Computed values

tetragonal ReOF3 (P4_2/mnm) by r2SCAN+rVV10 → mean Bader charge (Re) 2.69 e, mean Bader charge (O) -0.95 e, mean Bader charge (F) -0.58 e
Cs2NaPCl6 (Fm-3m) by r2SCAN+rVV10 → mean Bader charge (Cs) 0.87 e, mean Bader charge (Na) 0.88 e, mean Bader charge (P) 1.23 e, mean Bader charge (Cl) -0.64 e
CuAu-type MgIn by DFT-r2SCAN → mean Bader charge (Mg) 1.42 e, mean Bader charge (In) -1.42 e
monoclinic TaNiSi (P2_1/m) by DFT-r2SCAN → mean Bader charge (Ta) 1.19 e, mean Bader charge (Ni) -0.58 e, mean Bader charge (Si) -0.61 e
rhombohedral tricalcium tungstate (R-3) by DFT-r2SCAN → mean Bader charge (Ca) 1.60 e, mean Bader charge (W) 3.15 e, mean Bader charge (O) -1.32 e
triclinic La2Bi7O14 (P1) by DFT-r2SCAN → mean Bader charge (La) 2.21 e, mean Bader charge (Bi) 1.88 e, mean Bader charge (O) -1.26 e
rhombohedral TlPb2InBr6 (R3) by r2SCAN+rVV10 → mean Bader charge (Tl) 0.71 e, mean Bader charge (Pb) 1.21 e, mean Bader charge (In) 0.75 e, mean Bader charge (Br) -0.65 e
Mg4Ag3Bi (R-3m) by DFT-r2SCAN → mean Bader charge (Mg) 1.54 e, mean Bader charge (Ag) -1.47 e, mean Bader charge (Bi) -1.75 e
AgAsF6 (R-3) by DFT-r2SCAN → mean Bader charge (Ag) 0.87 e, mean Bader charge (As) 3.26 e, mean Bader charge (F) -0.69 e
cubic LiMgAuSn (F-43m) by DFT-r2SCAN → mean Bader charge (Li) 0.86 e, mean Bader charge (Mg) 1.57 e, mean Bader charge (Au) -1.93 e, mean Bader charge (Sn) -0.51 e
triclinic C22H20CoN6O10 (P-1) by r2SCAN+rVV10 → mean Bader charge (Co) 1.42 e, mean Bader charge (C) 0.59 e, mean Bader charge (O) -1.25 e, mean Bader charge (N) -1.33 e, mean Bader charge (H) 0.30 e
La2Pd3Sn5 (Ibam) by DFT-r2SCAN → mean Bader charge (La) 1.50 e, mean Bader charge (Pd) -0.90 e, mean Bader charge (Sn) -0.06 e
orthorhombic Ti6IrGa5 (Immm) by DFT-r2SCAN → mean Bader charge (Ti) 1.06 e, mean Bader charge (Ir) -2.06 e, mean Bader charge (Ga) -0.86 e
orthorhombic SrYPt2 (Pmn2_1) by DFT-r2SCAN → mean Bader charge (Sr) 1.34 e, mean Bader charge (Y) 1.76 e, mean Bader charge (Pt) -1.55 e
Rb2CuAlP2 (Ibam) by r2SCAN+rVV10 → mean Bader charge (Rb) 0.71 e, mean Bader charge (Cu) 0.24 e, mean Bader charge (Al) 2.14 e, mean Bader charge (P) -1.90 e
monoclinic dibasic lead sulfate (P2_1/m) by r2SCAN+rVV10 → mean Bader charge (Pb) 1.38 e, mean Bader charge (S) 4.03 e, mean Bader charge (O) -1.36 e